Simulation summary

PBE run on HfNbSnS6 in P3m1, selenium substituting for sulfur (site 5 of 6), 1 of 24 replaced finished: density of electronic states g(E) within roughly 0.4 eV on either side of the Fermi level = 0.239 states/eV per atom
PBEsol run on chalcopyrite CuInSe2 in I-42d, neutral missing indium atom, 32 atoms per supercell, pure elements as reference finished: formation energy = 2.30 eV
PET-OMat-S (machine-learned potential) run on ScNi2 in Fd-3m, silver substituting for nickel, 1 of 16 replaced finished: energy of substitution = 1.07 eV
PBEsol run on Fe2Ni3 in R-3m, (10-11) surface, 4.3 Å thick finished: workfunction = 4.74 eV
LDA run on Co2Al5 in C2/m, (001) surface, 11.9 Å thick finished: workfunction = 4.09 eV
r2SCAN run on CdCl2 in Pnnm, (001) surface, 3.9 Å thick finished: surface formation energy = 0.17 J/m2
PBE run on Ti2NbN3 in Immm, (001) surface, 9.1 Å thick finished: workfunction = 3.43 eV
HSE06@PBE run on K2NbBiO6 in Fm-3m, tantalum substituting for niobium, 1 of 4 replaced (remark: doubtful) finished: calculated width of the largest electronic gap close to EF = 1.736 eV